Simulation summary

Crystal  Symmetry  System  Functional  Work function [eV]
rhombohedral Ti3Nb2Al2  R-3m  (0001)-oriented surface, 6.7 Å slab  DFT-r2SCAN  3.14